1. rocksalt-structured AlN with 4.17% of its cation sites taken by Li and 4.17% by Ta, stress-free, one quasi-random Al44Li2Ta2N48 cell: GGA-PBEsol (remark: not checked against measurements) lattice constant a 4.074 Å
2. (Zn, Zr) co-doped layered hexagonal AlN with 16.7% Zn and 16.7% Zr on the cation sites, layers held flat, clamped to the wurtzite phase's (0001) plane at -3% biaxial strain, one quasi-random Al32Zn8Zr8N48 cell: DFT-LDA (remark: not checked against measurements) lattice constant a 3.104 Å, lattice constant c 4.917 Å